At the ωB97X-D3(BJ) level, the post-reaction complex for the gas-phase ligand metathesis PtF$_{6}$ + BCl$_{3}$ → PtClF$_{5}$ + BCl$_{2}$F (triplet multiplicity) shows a B-F distance (bond that the reaction forms) of 1.33 Å and a B-F Mayer bond order (bond that the reaction forms) of 1.26.